DFT results

Formula & Space group & System & Functional & Remark & Result & measured \\
\hline
CoPd$_{2}$Ni (1 1 0) surface & Pmm2 & 4.3 Å slab & GGA-PBEsol & - & net spin moment 0.82 μ_B/atom & - \\
ordered Hf$_{0.5}$Ti$_{0.5}$GeSi (1 1 0) surface & F222 & 6.5 Å slab & GGA-PBEsol & - & computed bandgap 0.00 eV & - \\
CuPt-type GaAs$_{0.5}$Sb$_{0.5}$ & - & S-on-As substitution, 1 in every 7 substituted & BLYP & doubtful & average DOS within approximately ±0.4 eV of the Fermi level 0.110 states/eV per atom & - \\
PtSSe & P$\bar{3}$m1 & Br-on-S substitution, 1 in every 8 substituted & PBE+D3(BJ) & - & cell length a 3.689 Å; unit-cell edge length c 9.689 Å; average bond length at the dopant site (3 nearest neighbors) 2.632 Å; relative change in volume per atom 2.696 % & - \\
C54 TiGe$_{2}$ (0 0 1) surface & Fddd & 8.7 Å slab & GGA-PBE & - & surface energy σ 1.52 J/m^2 & - \\
Si$_{2}$CGe (11$\bar{2}$0) surface & P3m1 & 3.4 Å slab & GGA-PBE & - & electron work function 4.48 eV & - \\
PdPtTe$_{2}$ (11$\bar{2}$0) surface & R3m & 6.0 Å slab & GGA-PBE & - & surface energy σ 0.41 J/m^2 & - \\
TaVNbWO8 & Imm2 & - & GGA-PBEsol & doubtful: the cell and its end members may not have kept one structure & energy relative to the composition-weighted average of Ta$_{2}$NbWO$_{8}$ and V$_{2}$NbWO$_{8}$ in their Imm2 forms -21.27 meV/atom & - \\
Li$_{2}$AgP (0001) surface & P6$_{3}$/mmc & 11.4 Å slab & GGA-PBEsol & - & avg. NN distance r$_{NN}$ 2.498 Å; film thickness measured between the outermost atomic centers 9.979 Å; smallest interatomic separation 2.471 Å & - \\
Ti2VCN2 & P-3m1 & (10-10) surface, 5.2 Å film & GGA-PBE & doubtful & surface energy σ 2.57 J/m^2 & - \\
TiWO$_{4}$ (1 0 0) surface & P$\bar{4}$2$_{1}$m & 9.6 Å slab & r2SCAN meta-GGA & - & electron work function 4.93 eV & - \\
TlInP$_{2}$S$_{7}$ & C2 & - & GGA-PBE & - & cell length a 8.915 Å; lattice parameter b 10.17 Å; unit-cell edge length c 6.854 Å; conventional unit-cell parameter β 101.1 deg & - \\
Ti$_{2}$CuAl & Cmmm & Zr-on-Ti substitution, doped with 6.25% zirconium & GGA-PBEsol & - & cell length a 5.355 Å; lattice parameter b 7.707 Å; unit-cell edge length c 2.891 Å; average bond length at the dopant site (12 nearest neighbors) 2.816 Å; relative change in volume per atom 1.358 % & - \\
ordered AlAs$_{0.5}$Sb$_{0.5}$ & R3m & - & GGA-PBE & - & mean atomic volume 26.8 Å3/atom & - \\
CuAgIn$_{2}$S$_{4}$ & Ama2 & - & LAK & doubtful: it includes the strain energy of another functional's geometry & energy relative to the composition-weighted average of AgInS$_{2}$ and CuInS$_{2}$ in their Ama2 forms 15.12 meV/atom & - \\
ZnS & - & (10$\bar{1}$0) slab, ~10 Å thick, outermost S replaced by O & GGA-PBEsol & - & E$_{vac}$ − E$_{CBM}$ 4.00 eV & - \\
Ta$_{2}$Si & I4/mcm & neutral Ta monovacancy, 24-site supercell, μ_Si at the Si-rich limit & SevenNet-0 (machine-learned potential) & - & formation energy 1.56 eV & - \\
ZrTi$_{2}$ (10$\bar{1}$0) surface & P6/mmm & 16.1 Å slab & GGA-PBE & - & average DOS within approximately ±0.2 eV of the Fermi level 1.333 states/eV per atom & - \\
ZnSiN$_{2}$ (11$\bar{2}$0) surface & P3m1 & 4.6 Å slab & PBE0@PBE & - & computed smallest direct gap 3.236 eV & - \\
HfTa$_{4}$C$_{5}$ & C2/m & - & GGA-PBEsol & - & cell length a 10.49 Å; lattice parameter b 3.160 Å; unit-cell edge length c 7.747 Å & - \\
AlF$_{3}$ & Cmcm & Cd-on-Al substitution (site 1 of 2), 1 in every 6 substituted & GGA-PBE & - & total magnetic moment per cell 1 μ_B; highest spin magnetic moment among all atomic sites 0.137 μ_B & - \\
Ni$_{2}$AuInBi (11$\bar{2}$0) surface & P3m1 & 4.4 Å slab & GGA-PBEsol & - & average DOS within approximately ±0.2 eV of the Fermi level 0.687 states/eV per atom & - \\
IrPtSi2 & P21/m & - & MACE-MPA-0 (machine-learned potential) & without LO-TO splitting & highest optical phonon frequency at Γ 409 cm⁻¹ & - \\
Sr$_{4}$Zr$_{3}$SnO$_{12}$ & P4/m & - & rigid-ion Morse (force field) & doubtful: the cell and its end members may not have kept one structure & energy relative to the composition-weighted average of SrSnO$_{3}$ and SrZrO$_{3}$ in their I4/mcm forms 1.178 meV/atom & - \\
SiC & Pmma & Al-on-Si substitution (next to 4 C), 1 in every 16 substituted & GGA-PBEsol & - & substitution energy -0.03 eV & - \\
ordered PtGe$_{0.5}$Si$_{0.5}$ (1 0 0) surface & Pmn2$_{1}$ & 9.1 Å slab & rSCAN & doubtful: it includes the strain energy of another functional's geometry & surface energy σ 1.39 J/m^2 & - \\
FePt$_{2}$Ni (1 1 0) surface & Pmmm & 4.3 Å slab & optB88-vdW & doubtful: it includes the strain energy of another functional's geometry & surface energy σ 2.06 J/m^2 & - \\
LiBi & P4/mmm & (110) surface, 4.7 Å film & WC & - & computed bandgap 0.00 eV & bulk LiBi (α, L1_0, P4/mmm): band gap = 0 eV (a metal, no gap) \\
MoP$_{2}$ (1 0 0) surface & C2/m & 14.7 Å slab & PET-OMAD-S (machine-learned potential) & - & surface energy σ 1.70 J/m^2 & - \\
ZrSSe & P3m1 & two-dimensional structure, 3-layer stack & HSE06@PBE & - & IP 6.30 eV & - \\
TiAl2 & Cmmm & (010) surface, 12.1 Å film & GGA-PBE & - & computed bandgap 0.00 eV & - \\
rhombohedral graphite (C) & R$\bar{3}$m & two-dimensional structure, 1L & AIREBO (force field) & doubtful: it includes the strain energy of another functional's geometry & cleavage energy E$_{cl}$ 0.29 J/m^2 & - \\